First-principles data

## monoclinic AsB₂Bi₃Ga₂ in C2
DFT-LDA results
remark: doubtful: it includes the strain energy of another functional's geometry
energy of mixing from Ga4AsBi3 and B4AsBi3 in the I-42m structure: 59.89 meV/atom